We ran DFT-r2SCAN on ZnMgCa in Cmcm and found that its minimum Mg–Zn interatomic distance is 2.87 Å and its minimum Ca–Zn interatomic distance is 3.20 Å.